DFT results

Task: estimate the DFT-PBE result for corundum V2O3.
Answer: magnetic moment 0.45 Bohr magnetons per atom